Computed values

r²SCAN+rVV10//rev-vdW-DF2 gives the reaction MoOF2* → MoF2* + O* on Mo(321) (remark: the same calculation in rev-vdW-DF2 missed its lab check) an energy barrier for the surface reaction from the adsorbed initial state of 0.54 eV.
RPBE//rev-vdW-DF2 predicts that the elementary step *PH → *H + *P on Ir(111) (remark: the saddle is mainly another motion than the bond's breaking) has an energy barrier for the surface reaction from the adsorbed initial state of 0.42 eV.
r²SCAN+rVV10//rev-vdW-DF2 predicts that the reaction RhF* → Rh* + F* on Al/Rh-terminated RhAl(110) (remark: the same calculation in rev-vdW-DF2 missed its lab check) has an energy barrier for the surface reaction from the adsorbed initial state of 0.35 eV.
RPBE//rev-vdW-DF2 gives cyclo[C(CHC)CHCHCHCH]* → CHCHCHCHCCHC* on Rh(111) an energy barrier for the surface reaction from the adsorbed initial state of 1.20 eV.
optB88-vdW//rev-vdW-DF2 predicts that the elementary step Al(C2H5)3* → Al(C2H5)2* + C2H5* over the Al/Sc termination of Al3Sc(111) after deposition of 16.4 Al atoms per nm² (1.16 nm² cell) (remark: the same calculation in rev-vdW-DF2 missed its lab check on clean surfaces' barriers; the surface itself rearranges; an adsorbed state may be short-lived) has an energy barrier for the surface reaction from the adsorbed initial state of 0.36 eV.
r²SCAN+rVV10//rev-vdW-DF2 predicts that the reaction SiH2Br2* → SiH2Br* + Br* on Si-terminated TaSi2(10-12) (remark: the same calculation in rev-vdW-DF2 missed its lab check; it probably has a faster way to split) has an energy barrier for the surface reaction from the adsorbed initial state of 0.15 eV and an apparent activation barrier, referenced to the gas-phase reactant of -0.85 eV.
r²SCAN+rVV10//rev-vdW-DF2 gives OH* → H* + O* on Al-terminated γ-TiAl(110) (remark: the same calculation in rev-vdW-DF2 missed its lab check; the slab's lower magnetic state isn't used) an energy barrier for the surface reaction from the adsorbed initial state of 0.57 eV.
r²SCAN+rVV10//rev-vdW-DF2 gives the reaction NH* → H* + N* on Si-terminated PtSi(011) (axes b < a < c) (remark: the same calculation in rev-vdW-DF2 missed its lab check; the surface itself rearranges) an energy barrier for the surface reaction from the adsorbed initial state of 2.02 eV.
optB88-vdW//rev-vdW-DF2 predicts that TiBr3(ads) → TiBr2(ads) + Br(ads) on TiSi(210) (Si termination, b < c < a setting) (remark: the same calculation in rev-vdW-DF2 missed its lab check) has an energy barrier for the surface reaction from the adsorbed initial state of 0.50 eV.
optB88-vdW//rev-vdW-DF2 predicts that cyclo[C(CH2CH3)(O)CHCHCHCH]* → CH3CH2C(O)CHCHCHCH* on Ru(0001) (remark: the same calculation in rev-vdW-DF2 missed its lab check) has an energy barrier for the surface reaction from the adsorbed initial state of 0.64 eV.
r²SCAN+rVV10//rev-vdW-DF2 predicts that the reaction CNH2* → NH2* + C* on Co(0001) (remark: the same calculation in rev-vdW-DF2 missed its lab check) has an energy barrier for the surface reaction from the adsorbed initial state of 1.78 eV.
r²SCAN+rVV10//rev-vdW-DF2 predicts that the dissociation of adsorbed RuCl2(CO) into adsorbed RuCl(CO) and adsorbed Cl on the Ru/Si-terminated (110) surface of CsCl-type RuSi (remark: the same calculation in rev-vdW-DF2 missed its lab check; the saddle has no imaginary mode on a rigid slab) has an energy barrier for the surface reaction from the adsorbed initial state of 0.25 eV.
RPBE//rev-vdW-DF2 gives IrCl(CO)2(ads) → IrCl(CO)(ads) + CO(ads) on IrSi(011) with Si termination, axes b < a < c an energy barrier for the surface reaction from the adsorbed initial state of 0.77 eV.
rev-vdW-DF2 gives the surface reaction cyclo[CH(SiH2)CHCHCHCH]* → (C5H5)* + SiH2* over the Si-terminated (111) plane of CoSi2 (remark: this method missed its lab check) an energy barrier for the surface reaction from the adsorbed initial state of 0.28 eV.
optB88-vdW//rev-vdW-DF2 predicts that the reaction Al(CH3)3Br* → Al(CH3)2Br* + CH3* on W(110) (remark: the same calculation in rev-vdW-DF2 missed its lab check; a bond is so stretched that an adsorbate may be little more than its pieces; a reactant or product has no intact minimum) has an energy barrier for the surface reaction from the adsorbed initial state of 0.04 eV.
r²SCAN+rVV10//rev-vdW-DF2 predicts that the reaction SiI2OCH(CH3)2* → CH3CH(CH3)O* + SiI2* on Si-terminated C49-TiSi2(021) (axes a < c < b) (remark: the same calculation in rev-vdW-DF2 missed its lab check) has an energy barrier for the surface reaction from the adsorbed initial state of 0.41 eV.